Simulation summary

monoclinic V$_{2}$Cu$_{2}$CaO$_{8}$(012) (P2$_{1}$/c) by DFT (r2SCAN) → γ$_{surf}$ 0.57 J m⁻²
cubic Ga$_{2}$V$_{3}$N(110) (P4$_{1}$32) by DFT (r2SCAN) → γ$_{surf}$ 1.86 J m⁻²
grumiplucite (Bi2HgS4) (C2/m), (010) surface by r2SCAN+rVV10 → γ$_{surf}$ 0.54 J m⁻²
cubic BiInNb$_{6}$(211) (Pm$\bar{3}$) by DFT (r2SCAN) → γ$_{surf}$ 1.81 J m⁻²
cubic Sc$_{2}$N(311) (Fd$\bar{3}$m) by DFT (r2SCAN) → γ$_{surf}$ 1.74 J m⁻²
hexagonal Rh$_{6}$CaAs$_{4}$(20$\bar{2}$1) (P$\bar{6}$m2) by DFT (r2SCAN) → γ$_{surf}$ 1.24 J m⁻²
hexagonal HfSc(10$\bar{1}$3) (P$\bar{6}$m2) by DFT (r2SCAN) → γ$_{surf}$ 1.69 J m⁻²
NbPdGe (Pnma), (210) surface by r2SCAN+rVV10 → γ$_{surf}$ 1.92 J m⁻²
monoclinic IrLaO$_{4}$(100) (P2$_{1}$/c) by DFT (r2SCAN) → γ$_{surf}$ 0.75 J m⁻²
monoclinic GaScLa$_{2}$O$_{6}$(010) (P2$_{1}$/c) by DFT (r2SCAN) → γ$_{surf}$ 1.26 J m⁻²
monoclinic CdAgTlTe$_{3}$(010) (Cm) by r2SCAN+rVV10 → γ$_{surf}$ 0.35 J m⁻²
Ca4Ti3O10 (Pbca), (100) surface by DFT (r2SCAN) → γ$_{surf}$ 1.04 J m⁻²
Mn2Pd7Au3 (Fmmm), (001) surface by DFT (r2SCAN) → γ$_{surf}$ 1.59 J m⁻²
trigonal Sr$_{3}$Ga$_{3}$Ge$_{2}$TaO$_{14}$(11$\bar{2}$1) (P321) by DFT (r2SCAN) → γ$_{surf}$ 1.08 J m⁻²
orthorhombic Sc$_{3}$SbS(110) (Pnma) by r2SCAN+rVV10 → γ$_{surf}$ 1.27 J m⁻²
tetragonal In$_{2}$CdSe$_{4}$(103) (I$\bar{4}$2m) by DFT (r2SCAN) → γ$_{surf}$ 0.42 J m⁻²
rhombohedral Al$_{3}$Y$_{2}$Si(01$\bar{1}$2) (R$\bar{3}$m) by DFT (r2SCAN) → γ$_{surf}$ 1.42 J m⁻²
orthorhombic OsMo$_{2}$B$_{2}$(010) (Pnnm) by DFT (r2SCAN) → γ$_{surf}$ 2.93 J m⁻²
YLF (YLiF$_{4}$), (101) face by DFT (r2SCAN) → γ$_{surf}$ 0.69 J m⁻²
YbMn2Sb2 (P-3m1), (10-12) surface by DFT (r2SCAN) → γ$_{surf}$ 0.74 J m⁻²
tetragonal SnAgYSb(112) (P4/nmm) by DFT (r2SCAN) → γ$_{surf}$ 0.78 J m⁻²
hexagonal Sn$_{3}$AgTi$_{5}$(10$\bar{1}$0) (P6$_{3}$/mcm) by r2SCAN+rVV10 → γ$_{surf}$ 1.54 J m⁻²
tetragonal Y$_{4}$As$_{3}$S(001) (I4/mmm) by DFT (r2SCAN) → γ$_{surf}$ 0.75 J m⁻²
NiTi7(CO3)16 (P-1), (101) surface, no spin by DFT (r2SCAN) → γ$_{surf}$ 0.84 J m⁻²